Simulation summary

transition-state theory on RPBE//r2SCAN+rVV10 predicts that the etch step (*Si)SiCl3 + Cl(g) → *Si• + SiCl4(g) (Cl• breaking the last Si-Si back bond; once the site has reacted with 2 Cl2; Ge in place of one of the site's Si neighbours) on dimer-reconstructed Si(100)-(2×1) surface with each dimer atom capped by one Cl (1.18 nm^2 surface supercell) (remark: r2SCAN+rVV10 missed its lab check on barriers; a lower path may exist; includes the strain of a crowded layer; semilocal DFT tends to lower or remove radicals' barriers; without the halogen atom's spin-orbit coupling) has a log10 of the rate per empty site in s⁻¹ for gas-phase reactant at 1 Torr crossing the barrier at 25 °C of -1.5, a log10 of the rate per empty site in s⁻¹ for gas-phase reactant at 1 Torr crossing the barrier at 250 °C of 1.1 and a log10 of the rate per empty site in s⁻¹ for gas-phase reactant at 1 Torr crossing the barrier at 600 °C of 2.5.
transition-state theory on RPBE//r2SCAN+rVV10 gives the reaction SiH2Cl2(g) → SiHCl2* + H* (dissociative adsorption; SiHCl2 goes to the Ge atom and H to the Si atom) at the two atoms of one dimer (bare Si and bare Ge) on 2×1 reconstruction of the clean Si(001) surface (periodic surface cell, 2.36 nm²) (remark: r2SCAN+rVV10 missed its lab check on barriers) a base-10 logarithm of the per-site rate (s⁻¹, per free site) of barrier crossing from the gas at 1 Torr and 400 °C of -3.1, a base-10 logarithm of the per-site rate (s⁻¹, per free site) of barrier crossing from the gas at 1 Torr and 600 °C of -2.1, a base-10 logarithm of the per-site rate (s⁻¹, per free site) of barrier crossing from the gas at 1 Torr and 800 °C of -1.4 and a base-10 logarithm of the per-site rate (s⁻¹, per free site) of barrier crossing from the gas at 1 Torr and 1000 °C of -0.9.
transition-state theory on rev-vdW-DF2//r2SCAN+rVV10 gives the etch step (*O)2(*S)SiF + HF(g) → (*O)(*S)SiF2 + *OH (HF breaking the Si-O back bond; S in place of one of the site's O neighbours) on α-cristobalite SiO2(101) with a single-silanol density of 4.9 × 10^14 cm⁻² (1.63 nm^2 surface supercell) (remark: r2SCAN+rVV10 missed its lab check on barriers) a log10 of the rate per empty site in s⁻¹ for gas-phase reactant at 1 Torr crossing the barrier at 250 °C of -6.4, a log10 of the rate per empty site in s⁻¹ for gas-phase reactant at 1 Torr crossing the barrier at 600 °C of -2.8, a log10 of the rate constant (s⁻¹) from the adsorbed state at 25 °C of -13.1, a log10 of the rate constant (s⁻¹) from the adsorbed state at 250 °C of -2.1 and a log10 of the rate constant (s⁻¹) from the adsorbed state at 600 °C of 3.8.
transition-state theory on ωB97M-V//r2SCAN+rVV10 predicts that the reaction N-Ti(NMe2)3* + NH3 → N-Ti(NH2)(NMe2)2* + HNMe2 (co-reactant's ligand exchange; following N-H* + Ti(NMe2)4 → N-Ti(NMe2)3* + HNMe2; the grafted Ti is bonded to one NH of the surface) on (0001) surface of β-Si3N4 covered by 6.0 NH2 and 6.0 NH per nm² (periodic surface cell, 1.50 nm²) (remark: r2SCAN+rVV10 missed its lab check on barriers) has a base-10 logarithm of the per-site rate (s⁻¹, per free site) of barrier crossing from the gas at 1 Torr and 100 °C of -4.9, a base-10 logarithm of the per-site rate (s⁻¹, per free site) of barrier crossing from the gas at 1 Torr and 200 °C of -3.3, a base-10 logarithm of the per-site rate (s⁻¹, per free site) of barrier crossing from the gas at 1 Torr and 300 °C of -2.3, a base-10 logarithm of the per-site rate (s⁻¹, per free site) of barrier crossing from the gas at 1 Torr and 400 °C of -1.6, a log10 of the rate constant in s⁻¹ from the adsorbed state at 100 °C of 2.5 and a log10 of the rate constant in s⁻¹ from the adsorbed state at 200 °C of 4.8.